- OH-terminated α-cristobalite SiO2(101) bearing 4.9 single Si–OH groups per square nanometer, N atom (in C7H12HfNO; bonded to 2 C and Hf) of the adsorbed product of the step O-Hf(C5H5)(NMe2)2* + H2O → O-Hf(C5H5)(NMe2)(OH)* + HNMe2 (earlier: HfCp(NMe2)3 binds at O-H and loses NMe2 as HNMe2), surface coverage 0.61 nm⁻²: r2SCAN ΔSCF on r2SCAN+rVV10 geometries (remark: its lab check passed, but had no case like this; the product may have lower forms) nitrogen 1s ionisation energy referred to the adsorbate-free surface's vacuum level after calibration against a single measured line 403.48 eV
- (0001) face of beta-Si3N4 bearing 6.0 NH2 and 6.0 NH species per square nanometre, surface N atom (bonded to 2 H and Si, and to Hf of the adsorbate; donating an H bond to N; 0.1 Å above the adsorbate-free surface's top heavy atom; one of 2 alike) beside the adsorbed product of the step N-H* + N-Hf(NH2)3* → (N)2Hf(NH2)2* + NH3 (earlier: HfCl4 binds at N-H and loses Cl as HCl, then NH3 replaces the grafted group's Cl with NH2, releasing HCl (three times)), surface coverage 0.67 nm⁻²: HSE06 ΔSCF on r2SCAN+rVV10 geometries (remark: its lab check passed, but had no case like this; the product may have lower forms) nitrogen 1s ionisation energy referred to the adsorbate-free surface's vacuum level after calibration against a single measured line 402.60 eV, ΔEB(N 1s) relative to the substrate line 2.16 eV